Cu2GaBS4 in I-4
functional: PBEsol
reciprocal of the direction-averaged inverse hole effective mass: 0.821 m₀

Au2CuSn3 in R-3c
functional: LDA
N(E) within ~0.4 eV of E_F: 0.350 states/eV per atom